DFT results

RPBE on r2SCAN geometries run on diniobium nitride (Nb2N) (P-31m), Ni_{Nb} defect, element-rich limits at μi = μi(pure element) or where a vacancy formation energy reaches zero, other compounds neglected (remark: not checked against measurements) finished: heat of solution of bulk nickel at the Nb-rich limit = 2.18 eV, heat of solution of bulk nickel at the N-rich limit = 0.97 eV
RPBE on rescaled r2SCAN geometries run on Ti2CN (I4_1/amd), H bound to the C vacancy, H coordinated to 6 Ti, one N atom shifted from its own site onto the C sublattice, vacancy formation energy included, H referenced to H2 gas and removed C to elemental C (remark: not checked against measurements) finished: solution energy E_sol excluding zero-point energy = 0.47 eV, zero-point-corrected dissolution energy (zero-point term from r²SCAN) = 0.49 eV
optB86b-vdW on r2SCAN geometries run on ZrN (Fm-3m), interstitial Ni (remark: not checked against measurements) finished: dissolution energy of Ni, referenced to bulk Ni = 5.76 eV
r2SCAN on r2SCAN+rVV10 geometries run on silicon (amorphous, hydrogenated, 10 at.% H, cell formula H12Si108), one Ar atom, most stable site in a single supercell, center 2.57 Å from the nearest unperturbed host atom, shortest guest–host distance d(Ar–H) = 2.65 Å (remark: not checked against measurements; a learned potential made the glass) finished: insertion energy (from the gas phase, negative when bound) = 0.00 eV
r2SCAN run on Co_i in CDO (SiCOH), CH3/Si = 2/3, for q = 0, averaged over cells with only the lowest-energy site of each counted (remark: not checked against measurements; the glass is a bond-switching model) finished: dissolution energy relative to bulk Co = 3.39 eV, solution energy (atomic Co reference) = -1.23 eV
r2SCAN run on ZrC (Fm-3m), interstitial Cu (remark: not checked against measurements) finished: dissolution energy of Cu, referenced to bulk Cu = 4.82 eV
r2SCAN on r2SCAN+rVV10 geometries run on AlN glass, one Ar atom, most stable site in a single supercell, center 2.49 Å from the nearest unperturbed host atom, shortest guest–host distance d(Ar–Al) = 2.58 Å (remark: not checked against measurements; a learned potential made the glass) finished: insertion energy (from the gas phase, negative when bound) = 1.93 eV
PBEsol on rescaled r2SCAN geometries run on ditantalum nitride (Ta2N) (P-31m), H_{i} defect, minimum-energy configuration, H uptake from H2 gas (remark: not checked against measurements) finished: solution energy E_sol excluding zero-point energy = 0.05 eV, zero-point-corrected dissolution energy (zero-point term from r²SCAN) = 0.06 eV
PBEsol on r2SCAN geometries run on tantalum carbide (TaC) (Fm-3m), Ag_{Ta} defect (remark: not checked against measurements) finished: defect formation energy of dissolved Ag, chemical potentials fixed by bulk Ag and bulk Ta = 5.84 eV
PBEsol on r2SCAN geometries run on Na interstitial in a-Si3N4, in charge state +1, EF = (E_VBM + E_CBM)/2, averaged over the most favourable site per cell (remark: not checked against measurements; a learned potential made the glass; the guest binds to a flaw of the glass in some cells) finished: dissolution energy relative to bulk Na = -0.87 eV, solution energy (atomic Na reference) = -2.02 eV
r2SCAN+rVV10 run on densified a-SiO2, one CO2 molecule, most stable site in a single supercell, center 2.48 Å from the nearest unperturbed host atom, shortest guest–host distance d(C–O) = 2.58 Å (remark: not checked against measurements; the glass is a bond-switching model) finished: insertion energy (from the gas phase, negative when bound) = -0.11 eV, zero-point correction to the dissolution energy = 0.04 eV
PBEsol on r2SCAN geometries run on an extra Cu atom in amorphous TeO2, charge 0, mean over cells' lowest sites (remark: not checked against measurements; a learned potential made the glass) finished: dissolution energy relative to bulk Cu = 1.06 eV, solution energy (atomic Cu reference) = -3.01 eV
PBE0-D3(BJ) on r2SCAN+rVV10 geometries run on InGaZnO4 glass, one H2 molecule, most stable site in a single supercell, center 2.01 Å from the nearest unperturbed host atom, shortest guest–host distance d(H–Zn) = 2.00 Å (remark: not checked against measurements; a learned potential made the glass; for the intact gas, which may also react with the glass) finished: insertion energy (from the gas phase, negative when bound) = 0.00 eV
r2SCAN+rVV10 on r2SCAN geometries run on Tl interstitial in a-SiO2, in charge state +1, EF = (E_VBM + E_CBM)/2, averaged over the most favourable site per cell (remark: not checked against measurements; a learned potential made the glass) finished: dissolution energy relative to bulk Tl = -0.27 eV, solution energy (atomic Tl reference) = -2.62 eV
r2SCAN+rVV10 on rescaled r2SCAN geometries run on Rh (Fm-3m), N trapped at a vacancy, N next to 5 Rh, including the vacancy's formation, N taken from NH3 with release of H2 (remark: not checked against measurements) finished: solution energy E_sol excluding zero-point energy = 3.73 eV, zero-point-corrected dissolution energy (zero-point term from r²SCAN) = 3.31 eV
r2SCAN+rVV10 run on organosilicate glass (SiCOH) with two methyl groups to three Si (modelled as Si27C18O45H54), one NH3 molecule, at one cell's lowest site, centred 1.19 Å from the nearest atom of the undisturbed glass, closest contact H to H 2.44 Å (remark: not checked against measurements; the glass is a bond-switching model) finished: insertion energy (from the gas phase, negative when bound) = -0.41 eV, zero-point correction to the dissolution energy = 0.05 eV
PBEsol on r2SCAN geometries run on an extra Cu atom in phosphosilicate glass with one P to eight Si, charge 0, mean over cells' lowest sites (remark: not checked against measurements; the glass is a bond-switching model) finished: dissolution energy relative to bulk Cu = 3.07 eV, solution energy (atomic Cu reference) = -1.00 eV
RPBE on r2SCAN geometries run on TiAl3 (I4/mmm), Si on Ti's site (remark: not checked against measurements) finished: defect formation energy of dissolved Si, chemical potentials fixed by bulk Si and bulk Ti = 2.76 eV
optB86b-vdW on r2SCAN geometries run on TiB2 (P6/mmm), interstitial Ag (remark: not checked against measurements; may not be converged with the cell's size; it pushes an atom of B off its site) finished: dissolution energy of Ag, referenced to bulk Ag = 11.63 eV
r2SCAN run on palladium silicide (Pd2Si) (P-62m), F bound to the Si vacancy, the lowest of the inequivalent Si sites, F next to 1 Si, host Si displaced off the lattice sites, including the vacancy's formation, F taken from HF with release of H2, removed Si referred to the pure element (remark: not checked against measurements) finished: solution energy E_sol excluding zero-point energy = 3.13 eV, solution energy E_sol including zero-point energy = 3.07 eV
PBEsol on r2SCAN geometries run on an extra Bi atom in hydrogenated amorphous silicon carbonitride (SiCN:H) with 39% H, charge -1, Fermi level at mid-gap, mean over cells' lowest sites (remark: not checked against measurements; the glass is a bond-switching model) finished: dissolution energy relative to bulk Bi = 1.94 eV, solution energy (atomic Bi reference) = -0.96 eV
PBEsol on r2SCAN geometries run on copper dialuminide (CuAl2) (I4/mcm), Ir_{Cu} defect, element-rich limits at μi = μi(pure element) or where a vacancy formation energy reaches zero, other compounds neglected (remark: not checked against measurements) finished: heat of solution of bulk iridium at the Cu-rich limit = -1.45 eV, heat of solution of bulk iridium at the Al-rich limit = -1.98 eV
RPBE on r2SCAN geometries run on W (Pm-3n), Co on W's site, the lowest of the inequivalent sites (remark: not checked against measurements) finished: dissolution energy of Co, referenced to bulk Co = 0.55 eV
r2SCAN run on tungsten disilicide (WSi2) (I4/mmm), La_{Si} defect, element-rich limits at μi = μi(pure element) or where a vacancy formation energy reaches zero, other compounds neglected (remark: not checked against measurements; may not be converged with the cell's size) finished: heat of solution of bulk lanthanum at the W-rich limit = 5.40 eV, heat of solution of bulk lanthanum at the Si-rich limit = 5.87 eV
PBE0-D3(BJ) on r2SCAN+rVV10 geometries run on amorphous Si42C10O64 cell representing H-free SiOC with 9 at.% C, one HCl molecule, most stable site in a single supercell, center 3.31 Å from the nearest unperturbed host atom, shortest guest–host distance d(H–O) = 2.15 Å (remark: not checked against measurements; the glass is a bond-switching model; for the intact gas, which may also react with the glass) finished: insertion energy (from the gas phase, negative when bound) = -0.47 eV
r2SCAN run on Ta4N5 (I4/m), Si_{N} defect, energetically preferred site among the inequivalent ones (remark: not checked against measurements) finished: heat of solution of silicon (references: bulk Si, N2) = 5.10 eV
r2SCAN run on niobium nitride (NbN) (P-6m2), Al_{i} defect (remark: not checked against measurements) finished: dissolution energy of Al, referenced to bulk Al = 7.70 eV
PBEsol on r2SCAN geometries run on Na interstitial in a-TiSi, relaxed from the largest voids, site-averaged (remark: not checked against measurements; a learned potential made the glass) finished: dissolution energy relative to bulk Na = 2.01 eV
r2SCAN run on Rh interstitial in a-Ru70Ta30, relaxed from the largest voids, site-averaged (remark: not checked against measurements; a learned potential made the glass) finished: dissolution energy relative to bulk Rh = -0.24 eV
HSE06 on r2SCAN geometries run on extra Ru atom in borophosphosilicate glass at a 3:2:14 ratio of B to P to Si, for q = 0, averaged over cells with only the lowest-energy site of each counted (remark: not checked against measurements; the glass is a bond-switching model) finished: solution energy (atomic Ru reference) = -1.52 eV
PBEsol on r2SCAN geometries run on NiSi (Pnma), Ge on Ni's site (remark: not checked against measurements) finished: defect formation energy of dissolved Ge, chemical potentials fixed by bulk Ge and bulk Ni = 3.38 eV
r2SCAN run on Al interstitial in a-Ta2N, relaxed from the largest voids, site-averaged (remark: not checked against measurements; a learned potential made the glass; the glass settled further at some sites) finished: dissolution energy relative to bulk Al = 0.03 eV